Calculated properties

interstitial C at the coincident interface between θ-phase CuAl2(001) with Al termination and WC-prototype TaN(0001) with Ta termination (1.08 nm² of interface per solute atom, surface cell ratio 3:15, relative rotation 15°, residual TaN strain 0.1% / -3.7%) was studied in r²SCAN (remark: not checked against measurements; an idealized interface, with no sites tried inside the TaN; the fracture surfaces are metastable; may depend strongly on the coverage; the host has moments that may be an artifact; the conductor would break within itself first), where its free-surface segregation energy from an interstitial site in bulk CuAl2 (negative if bound) (solute on the TaN fracture surface) equals -1.39 eV.